Crystal, Case, Functional, Remark, ²⁷Al isotropic hyperfine coupling constant [MHz], ²⁷Al anisotropic hyperfine constant b (A∥ = a + 2b) [MHz]
w-aluminum nitride, "Mg dopant on an Al site neighboring a Si dopant on an Al site, charge +1, spin 1/2, about C1 symmetry, nucleus: Al with 4 N at 1.87 to 1.91 Å, 1.91 Å from the atom with the most spin", DD-PBE0 on HSE06 geometries, the isotropic part lacks core polarization, -25.1, 0.95